First-principles data

compound, symmetry, method, result
K2CeInBr8, "P2/m, No. 10", r²SCAN+U, μ0M 0.026 T
ScZrGe4, "Amm2, No. 38", r2SCAN, G-modulus 72.8 GPa; Young modulus 176 GPa; Poisson ratio 0.21; volumetric mass density 6.45 g cm⁻³; bulk modulus under hydrostatic loading 97.0 GPa; A^U 0.35
Y3Ag4Zn2, "C2/m, No. 12", r2SCAN, unscreened Drude plasma frequency ħω_p 4.05 eV; minimum unscreened plasma energy over polarizations 3.39 eV; lowest plasmon frequency 11.85 eV; −ε′/ε″ (633 nm) 1.1; αs (opaque sample) 30 %; visible light transmittance of a 10 nm film 42 %
GdCoSi3, "I4mm, No. 107", r2SCAN, ⟨ε2^inter⟩ (800–2500 nm) 31
Y2FeAu, P4/mmm, r2SCAN, size of the spin moment per yttrium atom with spin-orbit interaction included 0.19 μ_B; size of the spin moment per iron atom with spin-orbit interaction included 2.75 μ_B
KWO(P2O7), "P2_1/c, No. 14", r²SCAN+U, calculated direct band gap 2.95 eV; calculated band-gap energy (incl. SOC) 2.79 eV
BaNi4Sb2, "R-3m, No. 166", r2SCAN, ⟨q_Bader⟩(Ba) 1.16 e; ⟨q_Bader⟩(Ni) -0.12 e; ⟨q_Bader⟩(Sb) -0.34 e
C4HBr2NO2, "P2_1/c, No. 14", r²SCAN+rVV10, valence-band separation Ev1 − Ev2 0.00 eV
Hf3Cu4, "I4/mmm, No. 139", r2SCAN, absorption cross section per unit volume of a small sphere in water from 400 to 700 nm 11 μm²/μm³; absorption cross section per unit volume of a small sphere in water from 700 to 1350 nm 5.1 μm²/μm³
SrCr(AsO4)2, C2/m, r²SCAN+U, ⟨q_Bader⟩(Sr) 1.72 e; ⟨q_Bader⟩(Cr) 2.16 e; ⟨q_Bader⟩(As) 2.83 e; ⟨q_Bader⟩(O) -1.19 e
Cu2ZnSi, R3m, HSE06, calculated band gap 0.00 eV
Zr2CuC, Cmcm, r2SCAN, ⟨V_Bader⟩(Zr) 14.2 Å³; ⟨V_Bader⟩(Cu) 19.5 Å³; ⟨V_Bader⟩(C) 14.4 Å³